With HSE06, we obtain for an Al substitutional on Ga in GaAgPdPt (P4mm) (1 out of 8) an energy of substitution of -0.84 eV. With r2SCAN+D3(BJ), we obtain for neutral antisite Te on the S sublattice (site 1 of 2) in Hf3S5Te (P31m) (supercell of 27 atoms) an average outward displacement of the defect's nearest neighbors of 0.068 angstrom and a largest displacement of a host atom of 0.108 angstrom. Calculations on a (010) film of Ba4Ag2N (about 12 Å thick (on the ordered crystal's own axes)) with HSE06 yield a calculated E_gap of 0.00 eV. With r2SCAN, we obtain for Cr substituting for Ta (6-fold site) in TaN (P-62m) (5.56% Cr) (remark: doubtful: the cells may differ in a second way, such as a distortion that only some of them made, so their differences needn't come from the stated change) a density of electronic states g(E) within roughly 0.4 eV on either side of the Fermi level of 0.132 states/eV per atom, a spin polarization P close to the Fermi level of 33.34 %, a net spin magnetic moment per cell of 2.225 μB and a maximum atom-resolved spin moment of 2.297 μB. With PBEsol, we obtain for Ti substituting for Mn in MnNi7 (Fm-3m) (1 in 4) an energy of substitution of -1.27 eV. Calculations on a Ti substitutional on Y in Sn9Y2Mg (P4/mmm) (1 out of 4) with AM05 (remark: doubtful: it includes the strain energy of another functional's geometry) yield an energy of substitution of 2.10 eV. Calculations on Sn4Pb4Se2Te3S3 (Pm) with LDA (remark: doubtful: it includes the strain energy of another functional's geometry) yield a formation enthalpy of -0.40 eV atom⁻¹. Calculations on the (11-20) surface of Zr2WVC4 (R3m) (4.7 Å film) with N12 (remark: doubtful: it includes the strain energy of another functional's geometry) yield a surface energy σ of 3.12 J/m2. With r2SCAN+rVV10, we obtain for the (11-20) surface of CuCoS2 (R-3m) (14.9 Å film) an electron affinity χ of 5.29 eV. Calculations on Ti12SnPb3 (Imm2) with vdW-DF-C09 (remark: doubtful: it includes the strain energy of another functional's geometry) yield a ΔH_mix relative to Ti3Sn (Cmcm) and Ti3Pb (Cmcm) of 0.539 meV per atom. With PBEsol, we obtain for the (11-20) surface of InYSe3 (R3c) (3.5 Å thick layer) a mean distance to the closest neighbouring atom of 2.631 angstrom, a slab thickness between the outermost nuclei of 2.329 angstrom and a minimum interatomic distance of 2.575 angstrom. Calculations on AlInCu2S2Se2 (C2) with PBEsol yield a formation enthalpy of -0.58 eV atom⁻¹. With r2SCAN, we obtain for a Sb substitutional on Ta in C15 V2Ta (Fd-3m) (1 out of 8) a cell length a of 7.109 angstrom, a mean dopant-site bond length (CN = 16) of 3.010 angstrom and a per-atom volume change ΔV/V0 of 0.303 %. With r2SCAN+SOC, we obtain for the (10-10) surface of Ga2InRhSc4 (R-3m) (6.8 Å thick layer) a WF of 3.57 eV. Calculations on a neutral Ir vacancy in IrRuCaSi2 (I-4m2) (supercell of 25 atoms) with r2SCAN-L yield a density of electronic states g(E) within roughly 0.4 eV on either side of the Fermi level of 0.483 states/eV per atom. Calculations on a neutral F interstitial in In4GaAl2As7 (R3m) (42-atom cell) with r2SCAN yield a largest displacement of a host atom of 0.859 angstrom.